AgCu2Sc3 (P4/mmm), neutral Cu vacancy defect (Vac(Cu)) by r2SCAN+rVV10 -> net moment change per monovacancy (ΔM_vac) 0.00 Bohr magnetons
β-Ga2Se3 (Cc) by r²SCAN -> electronic part of the relative permittivity at the r²SCAN level 7.09 [expt.: Ga2Se3 (phase not stated): electronic permittivity = 8.9]
MgGaO4B (Pnma) by r²SCAN -> magnetic moment per atom 0.00 μB per atom
Mo3W2Ta4 (P-3m1) by r²SCAN -> average volume per atom 16.6 A^3/atom